{"compound": "the reactant complex of the gas-phase reaction Ru(C2H5)Cp(CO) + Si(OH)(OSiH3)3 → RuH(OSi(OSiH3)3)(C2H5)Cp(CO)", "system": "singlet; second reactant: a molecular model of a lone silanol; surface modeled: silica", "method": "ωB97X-D3(BJ)", "entropy with respect to the infinitely separated reactants (298 K, 1 bar) [J/(mol K)]": -211.4, "Hirshfeld charge of the first reactant fragment [e]": 0.15}
{"compound": "reactant-side complex (C6H5NH2 + SiF(OSiH3)3 → HF + Si(OSiH3)3(NHC6H5), gas phase)", "system": "singlet; second reactant: a molecular model of a fluoride; surface modeled: silica", "method": "ωB97X-D3(BJ)", "entropy with respect to the infinitely separated reactants (298 K, 1 bar) [J/(mol K)]": -180.6, "Hirshfeld charge of the first reactant fragment [e]": 0.12}
{"compound": "prereaction complex for the ligand exchange RhF6(g) + Si2H6(g) → RhHF5(g) + SiH3SiH2F(g)", "system": "2S + 1 = 4", "method": "ωB97X-D3(BJ)", "entropy with respect to the infinitely separated reactants (298 K, 1 bar) [J/(mol K)]": -105.5, "Hirshfeld charge of the first reactant fragment [e]": -0.34, "integrated spin density on the atoms of reactant 1": 2.03}
{"compound": "reactant complex (RC) of the silylation RhCl(CO)2(g) + SiHCl3(g) → Rh(SiCl3)(CO)2(g) + HCl(g)", "system": "in the singlet electronic state", "method": "ωB97X-D3(BJ)", "entropy with respect to the infinitely separated reactants (298 K, 1 bar) [J/(mol K)]": -165.5, "length of the additional Rh-Cl bond between the two reactants [angstrom]": 2.47, "Rh–Cl Mayer BO (additional inter-reactant bond)": 0.36, "Hirshfeld charge of the first reactant fragment [e]": -0.14}
{"compound": "the product complex of the gas-phase ligand exchange InF3 + BH3 → InHF2 + BH2F", "system": "singlet", "method": "ωB97X-D3(BJ)", "entropy with respect to the infinitely separated reactants (298 K, 1 bar) [J/(mol K)]": -143.5, "length of the additional F-B bond between the two reactants [angstrom]": 1.52, "F–B Mayer BO (additional inter-reactant bond)": 0.68, "Hirshfeld charge of the first reactant fragment [e]": 0.13}
{"compound": "entrance complex for the SiH3 + OH abstraction channel of the gas-phase O + SiH4 reaction", "system": "triplet spin state", "method": "ωB97X-D3(BJ)", "entropy with respect to the infinitely separated reactants (298 K, 1 bar) [J/(mol K)]": -68.6, "Hirshfeld charge of the first reactant fragment [e]": -0.05, "integrated spin density on the atoms of reactant 1": 0.01}
{"compound": "prereaction complex for gas-phase formation of Ir(NH2NH)F5 and HF from IrF6 and N2H4 by protonolysis", "system": "2S + 1 = 4", "method": "ωB97X-D3(BJ)", "entropy with respect to the infinitely separated reactants (298 K, 1 bar) [J/(mol K)]": -119.9, "length of the additional F-H bond between the two reactants [angstrom]": 1.58, "F–H Mayer BO (additional inter-reactant bond)": 0.13, "Hirshfeld charge of the first reactant fragment [e]": -0.62, "integrated spin density on the atoms of reactant 1": 2.00}
{"compound": "the reactant complex of the gas-phase reaction HfCl4 + Si(O)(OSiH3)2 → Hf(OSiCl(OSiH3)2)Cl3", "system": "singlet; second reactant: a molecular model of a silanone, which is an Si=O; surface modeled: silica", "method": "ωB97X-D3(BJ)", "entropy with respect to the infinitely separated reactants (298 K, 1 bar) [J/(mol K)]": -202.1, "length of the additional Hf-H bond between the two reactants [angstrom]": 2.24, "Hf–H Mayer BO (additional inter-reactant bond)": 0.19, "length of the additional Hf-O bond between the two reactants [angstrom]": 2.15, "Hf–O Mayer BO (additional inter-reactant bond)": 0.49, "Hirshfeld charge of the first reactant fragment [e]": 0.09}
{"compound": "post-reaction complex of the ligand exchange RuCl4 + BH3 → RuHCl3 + BH2Cl in the gas phase", "system": "in the singlet electronic state", "method": "ωB97X-D3(BJ)", "remark": "a ground state's spin is unsure", "entropy with respect to the infinitely separated reactants (298 K, 1 bar) [J/(mol K)]": -134.9}
{"compound": "reactant complex of the gas-phase abstraction Rh(Me-amd)(CO)2 + OH → Rh(CH3NC(CH2)NCH3)(CO)2 + H2O", "system": "doublet; Me-amd: N,N'-dimethylacetamidinate", "method": "ωB97X-D3(BJ)", "entropy with respect to the infinitely separated reactants (298 K, 1 bar) [J/(mol K)]": -151.0, "length of the additional Rh-O bond between the two reactants [angstrom]": 2.13, "Rh–O Mayer BO (additional inter-reactant bond)": 0.82, "Hirshfeld charge of the first reactant fragment [e]": 0.34, "integrated spin density on the atoms of reactant 1": 0.73}
{"compound": "reactant complex of the gas-phase oxygen transfer MoCp2 + N2O → MoOCp2 + N2", "system": "triplet spin state", "method": "ωB97X-D3(BJ)", "entropy with respect to the infinitely separated reactants (298 K, 1 bar) [J/(mol K)]": -124.6, "Hirshfeld charge of the first reactant fragment [e]": -0.02, "integrated spin density on the atoms of reactant 1": 1.99}
{"compound": "gas-phase adduct of MoCl4 with SiH3N(CH3)2 preceding ligand exchange to Mo(N(CH3)2)Cl3 and SiH3Cl", "system": "triplet spin state", "method": "ωB97X-D3(BJ)", "entropy with respect to the infinitely separated reactants (298 K, 1 bar) [J/(mol K)]": -187.6, "Hirshfeld charge of the first reactant fragment [e]": -0.13, "integrated spin density on the atoms of reactant 1": 1.95}
{"compound": "prereaction complex for the ligand exchange MoF6(g) + Al(CH3)2Cl(g) → MoClF5(g) + Al(CH3)2F(g)", "system": "in the singlet electronic state", "method": "ωB97X-D3(BJ)", "entropy with respect to the infinitely separated reactants (298 K, 1 bar) [J/(mol K)]": -138.0, "Hirshfeld charge of the first reactant fragment [e]": 0.21}
{"compound": "reactant complex of the gas-phase abstraction Pt(MeCp)(CH3)3 + CH3 → Pt(MeCp)(CH2)(CH3)2 + CH4", "system": "multiplicity: doublet", "method": "ωB97X-D3(BJ)", "entropy with respect to the infinitely separated reactants (298 K, 1 bar) [J/(mol K)]": -108.4, "Hirshfeld charge of the first reactant fragment [e]": -0.01, "integrated spin density on the atoms of reactant 1": 0.03}
{"compound": "reactant complex of the gas-phase abstraction Ru(CH2CHCHCH2)(PhEt) + H → Ru(cyclo[C(CHCH3)CHCHCHCHCH])(CH2CHCHCH2) + H2", "system": "doublet; PhEt: ethylbenzene", "method": "ωB97X-D3(BJ)", "entropy with respect to the infinitely separated reactants (298 K, 1 bar) [J/(mol K)]": -95.5, "length of the additional Ru-H bond between the two reactants [angstrom]": 1.62, "Ru–H Mayer BO (additional inter-reactant bond)": 0.82, "Hirshfeld charge of the first reactant fragment [e]": 0.11, "integrated spin density on the atoms of reactant 1": 0.91}
{"compound": "intermediate in the gas-phase ligand-exchange reaction CoCl2 + Al(CH3)3 → Co(CH3)Cl + Al(CH3)2Cl", "system": "quartet, with both the old and the new bonds", "method": "ωB97X-D3(BJ)", "entropy with respect to the infinitely separated reactants (298 K, 1 bar) [J/(mol K)]": -166.3, "length of the additional Co-Al bond between the two reactants [angstrom]": 2.43, "Co–Al Mayer BO (additional inter-reactant bond)": 0.23, "length of the additional Co-C bond between the two reactants [angstrom]": 2.29, "Co–C Mayer BO (additional inter-reactant bond)": 0.39, "Hirshfeld charge of the first reactant fragment [e]": -0.11}
{"compound": "reactant complex of the gas-phase reaction CoCp(CO) + cyclo[NHSiH2NHSiH2] → CoH(cyclo[NSiH2NHSiH2])Cp(CO)", "system": "triplet; second reactant: a molecular model of a silazane ring of two Si; surface modeled: silicon nitride", "method": "ωB97X-D3(BJ)", "remark": "a structure keeps a stray imaginary mode", "entropy with respect to the infinitely separated reactants (298 K, 1 bar) [J/(mol K)]": -157.7}
{"compound": "reactant complex of the gas-phase protolysis Rh(C2H4)2Cp + HCOOH → Rh(C2H4)2(HCOO) + CpH", "system": "in the singlet electronic state", "method": "ωB97X-D3(BJ)", "entropy with respect to the infinitely separated reactants (298 K, 1 bar) [J/(mol K)]": -166.7, "Hirshfeld charge of the first reactant fragment [e]": 0.06}
{"compound": "an intermediate of the gas-phase silylation Ir(acac)(CO)2 + SiH2Cl2 → Ir(SiHCl2)(CO)2 + Hacac", "system": "singlet, whose only reacting bonds are the old Ir-O and the new Ir-Si; Hacac: acetylacetone (enol), acac: acetylacetonate", "method": "ωB97X-D3(BJ)", "entropy with respect to the infinitely separated reactants (298 K, 1 bar) [J/(mol K)]": -160.4, "length of the additional Ir-H bond between the two reactants [angstrom]": 1.61, "Ir–H Mayer BO (additional inter-reactant bond)": 0.82, "Hirshfeld charge of the first reactant fragment [e]": 0.20}
{"compound": "an intermediate of the gas-phase ligand exchange ZnCl2 + AlH(CH3)2 → ZnHCl + Al(CH3)2Cl", "system": "singlet, with both the old and the new bonds", "method": "ωB97X-D3(BJ)", "entropy with respect to the infinitely separated reactants (298 K, 1 bar) [J/(mol K)]": -149.9, "length of the additional Zn-Al bond between the two reactants [angstrom]": 2.72, "Zn–Al Mayer BO (additional inter-reactant bond)": 0.16, "Hirshfeld charge of the first reactant fragment [e]": 0.02}
{"compound": "reactant adduct of the vapor-phase abstraction step PtCl2(CO)2 + SiCl3 → PtCl(CO)2 + SiCl4", "system": "multiplicity: doublet", "method": "ωB97X-D3(BJ)", "entropy with respect to the infinitely separated reactants (298 K, 1 bar) [J/(mol K)]": -167.6, "length of the additional Pt-Si bond between the two reactants [angstrom]": 2.33, "Pt–Si Mayer BO (additional inter-reactant bond)": 0.82, "Hirshfeld charge of the first reactant fragment [e]": 0.10, "integrated spin density on the atoms of reactant 1": 0.93}
{"compound": "product complex (PC) for the abstraction NbBr5(g) + SiH3(g) → NbBr4(g) + SiH3Br(g)", "system": "multiplicity: doublet", "method": "ωB97X-D3(BJ)", "entropy with respect to the infinitely separated reactants (298 K, 1 bar) [J/(mol K)]": -131.7, "Hirshfeld charge of the first reactant fragment [e]": -0.15, "integrated spin density on the atoms of reactant 1": 0.99}
{"compound": "reactant complex of the gas-phase ligand exchange CuI + SiH3N(CH3)2 → Cu(N(CH3)2) + SiH3I", "system": "in the singlet electronic state", "method": "ωB97X-D3(BJ)", "entropy with respect to the infinitely separated reactants (298 K, 1 bar) [J/(mol K)]": -160.1, "Hirshfeld charge of the first reactant fragment [e]": -0.21}
{"compound": "prereaction complex for the ligand exchange BCl3(g) + Al(C2H5)3(g) → BCl2CH2CH3(g) + Al(C2H5)2Cl(g)", "system": "in the singlet electronic state", "method": "ωB97X-D3(BJ)", "entropy with respect to the infinitely separated reactants (298 K, 1 bar) [J/(mol K)]": -162.5, "Hirshfeld charge of the first reactant fragment [e]": 0.20}